First-principles data

## α-cristobalite SiO2(101) with 4.9 NH2 per nm², etch step (*O)3Si(OH) + H2O(g) → (*O)2Si(OH)2 + *OH (H2O breaking the Si-O back bond), 1.63 nm² cell
transition-state theory on RPBE//r2SCAN+rVV10 results
remark: r2SCAN+rVV10 missed its lab check on barriers; a higher saddle may lie on the way; the surface is metastable, as it has a lower form
log10 of the elementary-step rate per free surface site in s⁻¹ from the gas at p = 1 Torr and T = 25 °C: -25.6
log10 of the elementary-step rate per free surface site in s⁻¹ from the gas at p = 1 Torr and T = 250 °C: -13.8
log10 of the elementary-step rate per free surface site in s⁻¹ from the gas at p = 1 Torr and T = 600 °C: -7.4
log10 of the forward rate constant (s⁻¹) at 25 °C, starting from the adsorbed reactant: -17.8
log10 of the forward rate constant (s⁻¹) at 250 °C, starting from the adsorbed reactant: -4.7